{"compound": "amorphous Al2O3 surface with an OH density of 7.2 nm⁻²", "system": "reaction CH3S* + H2 → MeSH + H* at a full inhibitor layer of methanethiol (bound by MeSH + OH* → CH3S* + H2O; 4.5 per nm²), 1.11 nm² cell", "method": "r²SCAN+rVV10", "remark": "one patch of a glass that a learned potential made; the slab has a lower form", "Bader charge of the reacting Al atom at the transition state [e]": 2.55, "Bader charge of the reacting S atom at the transition state [e]": -0.47}
{"compound": "otherwise bare AlN(10-10)", "system": "reaction C2H5* + H* → C2H6(g) (recombinative desorption) at two bonded surface atoms (Al-C2H5 and N-H), 1.23 nm² cell", "method": "r²SCAN+rVV10", "Bader charge of the reacting Al atom at the transition state [e]": 2.50, "Bader charge of the reacting N atom at the transition state [e]": -2.29, "Bader charge of the reacting H atom at the transition state [e]": 0.29, "Bader charge of the reacting C atom at the transition state [e]": -0.53}
{"compound": "α-AlF3(01-12) with one added AlF3 unit", "system": "ligand transfer F* + TiCl4 → Cl* + TiFCl3, which hands Cl to the added Al atom (originally bonded to 5 F), 1.92 nm² cell", "method": "r²SCAN+rVV10", "Bader charge of the reacting Al atom at the transition state [e]": 2.62, "Bader charge of the reacting F atom at the transition state [e]": -0.71, "Bader charge of the reacting Ti atom at the transition state [e]": 2.12, "Bader charge of the reacting Cl atom at the transition state [e]": -0.77}
{"compound": "amorphous SiO2 surface with an OH density of 4.1 nm⁻²", "system": "reaction O-H* + AlCl3 → O-AlCl2* + HCl, 1.45 nm² cell", "method": "r²SCAN+rVV10", "remark": "one patch of a glass that a learned potential made; the slab has a lower form", "Bader charge of the reacting Al atom at the transition state [e]": 2.53, "Bader charge of the reacting Cl atom at the transition state [e]": -0.58}
{"compound": "otherwise bare GaN(10-10)", "system": "reaction CH3* + H* → CH4(g) (recombinative desorption) at two bonded surface atoms (Al-CH3 and N-H), 1.32 nm² cell", "method": "r²SCAN+rVV10", "Bader charge of the reacting Al atom at the transition state [e]": 2.49, "Bader charge of the reacting N atom at the transition state [e]": -1.83, "Bader charge of the reacting H atom at the transition state [e]": 0.32, "Bader charge of the reacting C atom at the transition state [e]": -0.60}
{"compound": "Ru(0001) (clean surface)", "system": "reaction AlCl3 → AlCl2* + Cl* at a full inhibitor layer of aniline (bound by aniline → C6H6N* + ½ H2; 1.9 per nm²), 1.57 nm² cell", "method": "r²SCAN+rVV10", "remark": "an unconfirmed saddle", "Bader charge of the reacting Al atom at the transition state [e]": 2.10, "Bader charge of the reacting Cl atom at the transition state [e]": -0.62}
{"compound": "RuAl(110) with a terrace Br coverage of 4.0 nm⁻²", "system": "etch step *AlBr2 + *Br → AlBr3(g) (the Al is an adatom, and takes Br from the terrace), 1.00 nm² cell", "method": "r²SCAN+rVV10", "remark": "r2SCAN+rVV10's magnetism here may be an artefact", "Bader charge of the reacting Al atom at the transition state [e]": 2.06, "Bader charge of the reacting Br atom at the transition state [e]": -0.60}